{"formula": "half-Heusler yttrium platinum antimonide (100) on top of rock-salt magnesium oxide (100)", "xc": "r2SCAN+rVV10 with HSE06 band edges", "VBM of YPtSb relative to MgO [eV]": 3.67, "CBM of YPtSb relative to MgO [eV]": -2.39}
{"formula": "tetragonal Ba2Nb5O9 (001) deposited on rhombohedral thallium bismuth sulfide (10-14)", "xc": "r2SCAN+rVV10", "remark": "this method failed a lab check: work of separation", "work of separation [J/m^2]": 1.38}
{"formula": "P-4m2 AlGaAs2(112) [zincblende (110)] on P41212 MgAs4(100)", "xc": "r2SCAN+rVV10", "work of separation [J/m^2]": 0.80, "shortest interatomic distance across the interface [Å]": 2.40, "interface dipole barrier [eV]": 0.26}
{"formula": "interfacial La_Ni in NiSi(001)/Si(001)", "case": "1.12×10¹⁴ per cm²", "xc": "HSE06", "remark": "another sort of site lies lower; the contact is strongly strained; an idealized interface; the same calculation in r2SCAN failed its lab check", "E(solute at interface) − E(solute in bulk NiSi) [eV]": -4.37}
{"formula": "β-Mo2N (100) deposited on CsCl-type thallium chloride (110)", "xc": "r2SCAN+rVV10", "remark": "this method failed a lab check: work of separation", "work of separation [J/m^2]": 1.01}
{"formula": "rhombohedral bismuth (0001) deposited on cubic aluminum arsenide (110)", "xc": "r2SCAN+rVV10", "remark": "this method failed a lab check: work of separation", "work of separation [J/m^2]": 0.44}
{"formula": "substitutional Sb on the Ge site at the GaAs/Ge(110) interface", "case": "1.46×10¹⁴ per cm²", "xc": "r²SCAN", "energy change on moving the impurity from bulk germanium to the interface [eV]": -0.04}
{"formula": "Ir2Si on Si(001)", "xc": "r²SCAN", "γ_int [J/m^2]": 0.06}
{"formula": "CuZn deposited on 3C-SiC (001)", "xc": "r2SCAN with HSE06 band edges", "remark": "this method failed its lab check", "electron barrier height [eV]": 0.51, "hole barrier height [eV]": 1.72}
{"formula": "a-Hf0.8Ti0.2O1.45N0.36 on top of 3C-SiC", "xc": "r2SCAN with hybrid band edges", "remark": "a learned potential made the glass; this method failed its lab check", "CBM of Hf0.8Ti0.2O1.45N0.36 relative to 3C-SiC [eV]": 1.629, "VBM of 3C-SiC relative to Hf0.8Ti0.2O1.45N0.36 [eV]": 0.621}
{"formula": "perovskite calcium stannate (001) on top of perovskite yttrium scandate (001)", "xc": "r2SCAN+rVV10 with HSE06 band edges", "VBM of CaSnO3 relative to YScO3 [eV]": -0.69, "CBM of CaSnO3 relative to YScO3 [eV]": -2.79}
{"formula": "film of gold (001) on aluminum fluoride (01−12)", "xc": "r2SCAN+rVV10 with HSE06 band edges", "electron barrier height [eV]": 2.26}
{"formula": "SiO2(amorphous)/HfO2(largely crystalline) with a layer of 50% Mo–50% Pm mixed oxide", "xc": "r²SCAN", "remark": "a learned potential made the glass", "V_t shift [V]": -0.366, "added stack thickness Δt [Å]": 3.534, "energy per cation relative to the crystalline oxide [eV]": -0.375}
{"formula": "film of aluminum (111) on beryllium aluminate (101)", "xc": "r2SCAN+rVV10", "remark": "this method failed a lab check: a work of adhesion's change between two substrates", "work of separation [J/m^2]": 1.19, "work of adhesion (lesser of the work of separation and twice the metal surface energy) [J/m^2]": 1.19, "Young's contact angle [degrees]": 81}
{"formula": "Sb(0001) on MoN-ended MoN(11−20) (δ-MoN structure)", "xc": "r2SCAN+rVV10", "work of separation [J/m^2]": 1.30, "work of adhesion (lesser of the work of separation and twice the metal surface energy) [J/m^2]": 0.60, "Young's contact angle [degrees]": 0, "interfacial separation [Å]": 2.33}
{"formula": "Y5Si3 deposited on silicon (111), with segregated As", "xc": "r2SCAN with HSE06 band edges", "remark": "this method failed its lab check", "electron barrier height [eV]": 0.32, "hole barrier height [eV]": 0.80}
{"formula": "largely disordered Tc3Pb on amorphous Al2O3 with 4.5 O/nm² between them", "xc": "r²SCAN", "remark": "a learned potential made the glass", "Φ_m,vac (separated metal slab) [eV]": 4.488}
{"formula": "a-Si2Y2O7 on top of 4H-SiC", "xc": "dielectric-dependent PBE0", "remark": "a learned potential made the glass", "theoretical E_g of the dielectric [eV]": 7.294}
{"formula": "hexagonal cadmium sulfide (10-10) deposited on tetragonal lanthanum oxyfluoride (101)", "xc": "r2SCAN+rVV10", "work of separation [J/m^2]": 0.92, "shortest interatomic distance across the interface [Å]": 2.23, "interface dipole barrier [eV]": 1.32}
{"formula": "Si0.53125Ge0.40625Sn0.0625/Si0.25Ge0.75, pseudomorphic on Si0.25Ge0.75(001)", "xc": "HSE06 + SOC", "CBM of Si0.25Ge0.75 relative to Si0.53125Ge0.40625Sn0.0625 [eV]": 0.197, "VBM of Si0.53125Ge0.40625Sn0.0625 relative to Si0.25Ge0.75 [eV]": -0.145, "theoretical band gap of Si0.53125Ge0.40625Sn0.0625 [eV]": 0.873, "theoretical band gap of Si0.25Ge0.75 [eV]": 0.925}
{"formula": "Cmcm Sr2Ta2O7(010) on P21/c Ba3As14(010)", "xc": "r2SCAN+rVV10 with HSE06 band edges", "VBM of Sr2Ta2O7 relative to Ba3As14 [eV]": -3.59, "CBM of Sr2Ta2O7 relative to Ba3As14 [eV]": -0.99}
{"formula": "a-GaNdO3 on top of InGaAs2", "xc": "dielectric-dependent PBE0", "remark": "a learned potential made the glass; this method failed its lab check; 4f levels left out", "theoretical E_g of the dielectric [eV]": 5.163}
{"formula": "R-3m MgAl2Se4(0001) on Pmmm KAuO2(011)", "xc": "r2SCAN+rVV10 with HSE06 band edges", "VBM of MgAl2Se4 relative to KAuO2 [eV]": 0.57, "CBM of MgAl2Se4 relative to KAuO2 [eV]": -0.37}
{"formula": "orthorhombic scandium monogermanide (001) deposited on tetragonal PaAs2 (001)", "xc": "r2SCAN+rVV10", "work of separation [J/m^2]": 1.35, "shortest interatomic distance across the interface [Å]": 2.50, "V_CPD [eV]": -0.93}
{"formula": "a-ZrO2–crystalline Mo3YC4 interface, interfacial oxygen 4.5 nm⁻²", "xc": "r²SCAN", "remark": "a learned potential made the glass; this method failed its lab check", "EWF [eV]": 3.932}
{"formula": "P4/mbm Hf3Ge2(100) on P42/mnm SnO2(100)", "xc": "r2SCAN+rVV10 with HSE06 band edges", "remark": "this method failed a lab check: a barrier's change between two metals on one substrate", "electron barrier height [eV]": -0.43, "hole barrier height [eV]": 3.28}
{"formula": "YGe deposited on InGaAs2 (110)", "xc": "r2SCAN with HSE06 band edges", "remark": "this method failed its lab check", "electron barrier height [eV]": -0.23, "hole barrier height [eV]": 0.75}
{"formula": "Ti3Au deposited on zinc oxide (10-10)", "xc": "r2SCAN with HSE06 band edges", "remark": "this method failed its lab check", "electron barrier height [eV]": -0.15, "hole barrier height [eV]": 2.65}
{"formula": "Fm-3m HoS(100) on P4/nmm ZrS(001)", "xc": "r2SCAN+rVV10", "work of separation [J/m^2]": 0.73, "shortest interatomic distance across the interface [Å]": 2.73, "V_CPD [eV]": -0.85}
{"formula": "fcc nickel (110) deposited on tetragonal AlInAs2 (100) [zincblende (110)]", "xc": "r2SCAN+rVV10", "remark": "this method failed a lab check: work of separation", "work of separation [J/m^2]": 3.11}
{"formula": "scandium deposited on gallium antimonide (001)", "xc": "r²SCAN", "γ_int [J/m^2]": -1.89}
{"formula": "body-centered tetragonal indium (110)/X1-La2SiO5 (10-1) interface", "xc": "r2SCAN+rVV10 with HSE06 band edges", "remark": "this method failed a lab check: a barrier's change between two metals on one substrate", "electron barrier height [eV]": 2.51, "hole barrier height [eV]": 3.73}